According to r2SCAN+rVV10, cubic MgIn$_2$S$_4$(100) grown on tetragonal WO$_3$(001) has a work of separation of 1.02 J m⁻², a shortest interatomic distance across the interface of 2.00 Å and an interfacial dipole of 0.226 eV.

At the r2SCAN+rVV10 level, the SrBi$_2$O$_4$ homobilayer shows a work of separation of 0.353 J m⁻², an interlayer shear stiffness of 18.7 GPa/nm and a vertical gap between the layers' outermost atomic centres of 2.88 Å.